First-principles data

AgBr (silver bromide) (P4/nmm) / vdW-DF-cx / mass density 6.61 g/cm³ [lab value: AgBr (Fm-3m): density 6.47 g/cm³ (single crystal, 293 K)]
RhTeBr (P4₂/mmc) / DFT-r2SCAN / mass density 6.41 g/cm³ / formation energy with respect to competing phases 59 meV per atom / cohesive energy Ec 3.51 eV atom⁻¹ / N(EF) 0.15 per eV per atom
HfTaTc (Cmcm) / DFT-PBEsol / mass density 14.74 g/cm³ / N(EF) 0.80 per eV per atom
CsScI₃ (P6₃/mmc) / r2SCAN+rVV10 / mass density 4.69 g/cm³ / formation energy with respect to competing phases -7 meV per atom / cohesive energy Ec 3.38 eV atom⁻¹ / N(EF) 0.42 per eV per atom
LiZr₂N₃ (Cmcm) / DFT-r2SCAN / mass density 4.63 g/cm³ / formation energy with respect to competing phases 107 meV per atom / cohesive energy Ec 6.15 eV atom⁻¹
Zr₄C₃Se (R3̄m) / DFT-PBEsol / mass density 6.90 g/cm³ / N(EF) 0.22 per eV per atom
SrSn₃ (Pm3̄m) / DFT-r2SCAN / mass density 6.48 g/cm³ / cohesive energy Ec 3.27 eV atom⁻¹ / N(EF) 0.209 per eV per atom
InAlF₄ (P4/mmm) / r2SCAN+rVV10 / mass density 4.39 g/cm³ / formation energy with respect to competing phases 48 meV per atom / cohesive energy Ec 4.84 eV atom⁻¹
Na₂BeSi₂O₆ (I4̄2m) / DFT-r2SCAN / mass density 2.02 g/cm³ / cohesive energy Ec 5.69 eV atom⁻¹ [lab value: Na2BeSi2O6 (chkalovite, Fdd2): density 2.662 g/cm³]
ThHg (P4/mmm) / DFT-r2SCAN / mass density 13.28 g/cm³ / formation energy with respect to competing phases 1 meV per atom / cohesive energy Ec 3.49 eV atom⁻¹ / N(EF) 0.88 per eV per atom
Ca₃Cu₂N₃ (I4/mmm) / DFT-r2SCAN / mass density 3.92 g/cm³ / formation energy with respect to competing phases 30 meV per atom / cohesive energy Ec 4.23 eV atom⁻¹ / N(EF) 0.51 per eV per atom
NaBeF₃ (sodium trifluoroberyllate) (R3) / r2SCAN+rVV10 / mass density 2.44 g/cm³ / formation energy with respect to competing phases 65 meV per atom / cohesive energy Ec 4.83 eV atom⁻¹
Na₄BaTe₂ (Pm) / r2SCAN+rVV10 / mass density 3.09 g/cm³ / formation energy with respect to competing phases 50 meV per atom / cohesive energy Ec 2.71 eV atom⁻¹ / N(EF) 0.14 per eV per atom
ScOI (scandium oxyiodide) (C2/m) / r2SCAN+rVV10 / mass density 4.67 g/cm³ / formation energy with respect to competing phases -25 meV per atom / cohesive energy Ec 5.68 eV atom⁻¹
CsHgAs (Cmcm) / DFT-r2SCAN / mass density 5.68 g/cm³ / formation energy with respect to competing phases 11 meV per atom / cohesive energy Ec 1.78 eV atom⁻¹
delafossite YCuO₂ (R3̄m) / DFT-r2SCAN / mass density 5.00 g/cm³ / formation energy with respect to competing phases 19 meV per atom / cohesive energy Ec 6.02 eV atom⁻¹
Tl₁₂V₄As₂O₂₁ (P3̄1m) / DFT-r2SCAN / mass density 7.35 g/cm³ / formation energy with respect to competing phases 6 meV per atom / cohesive energy Ec 4.44 eV atom⁻¹
SrCo₂P₂ (I4/mmm) / DFT-PBEsol / mass density 5.59 g/cm³ / N(EF) 0.67 per eV per atom
Zn₂(TeO₃)Cl₂ (Pccn) / r2SCAN+rVV10 / mass density 4.14 g/cm³ / formation energy with respect to competing phases -19 meV per atom / cohesive energy Ec 3.54 eV atom⁻¹
La₃Th (R3̄m) / DFT-r2SCAN / mass density 7.61 g/cm³ / cohesive energy Ec 4.42 eV atom⁻¹
Li2Al5H (I4mm) / DFT-r2SCAN / mass density 2.11 g/cm³ / cohesive energy Ec 3.02 eV atom⁻¹ / N(EF) 0.245 per eV per atom
BaPtGe₃ (I4mm) / DFT-r2SCAN / mass density 8.44 g/cm³ / formation energy with respect to competing phases -60 meV per atom / cohesive energy Ec 4.55 eV atom⁻¹ / N(EF) 0.31 per eV per atom
KGaSnO₄ (P2₁/m) / DFT-r2SCAN / mass density 4.68 g/cm³ / formation energy with respect to competing phases 22 meV per atom / cohesive energy Ec 4.56 eV atom⁻¹
SrPdSn₃ (I4mm) / DFT-r2SCAN / mass density 6.94 g/cm³ / formation energy with respect to competing phases -18 meV per atom / cohesive energy Ec 3.73 eV atom⁻¹ / N(EF) 0.36 per eV per atom
alpha-zirconium tetrafluoride / DFT-r2SCAN / mass density 4.58 g/cm³ / formation energy with respect to competing phases -345 meV per atom / cohesive energy Ec 5.89 eV atom⁻¹ [lab value: ZrF4 (C2/c): density 4.5 g/cm³, cohesive energy 5.85 eV per atom (heats of formation)]
LuHg₈Ga (R3̄m) / DFT-r2SCAN / mass density 13.05 g/cm³ / formation energy with respect to competing phases 115 meV per atom / cohesive energy Ec 1.13 eV atom⁻¹ / N(EF) 0.33 per eV per atom
BPS₄ (boron thiophosphate) (I222) / r2SCAN+rVV10 / mass density 2.17 g/cm³ / formation energy with respect to competing phases -23 meV per atom [lab value: density 1.98 g/cm³ (α, orthorhombic, experimental, not X-ray)]
SrICl₃ (R3m) / r2SCAN+rVV10 / mass density 2.89 g/cm³ / formation energy with respect to competing phases 154 meV per atom / cohesive energy Ec 3.17 eV atom⁻¹
AcAuSb₂ (P4/nmm) / r2SCAN+rVV10 / mass density 9.89 g/cm³ / formation energy with respect to competing phases 55 meV per atom / cohesive energy Ec 4.12 eV atom⁻¹ / N(EF) 0.25 per eV per atom
VIr2B2 (Cc) / DFT-r2SCAN / mass density 14.07 g/cm³ / formation energy with respect to competing phases 138 meV per atom / cohesive energy Ec 6.66 eV atom⁻¹ / N(EF) 0.45 per eV per atom
HfTcH (P4/mmm) / DFT-PBEsol / mass density 12.60 g/cm³ / N(EF) 0.46 per eV per atom
TiCoIrBe (F4̄3m) / DFT-r2SCAN / mass density 10.70 g/cm³ / formation energy with respect to competing phases 15 meV per atom / cohesive energy Ec 5.70 eV atom⁻¹ / N(EF) 0.06 per eV per atom